{"compound": "NiAgCu3", "space_group": "Imm2", "method": "DFT-HSE06", "DOS within ~0.2 eV of E_F [states/eV per atom]": 0.275}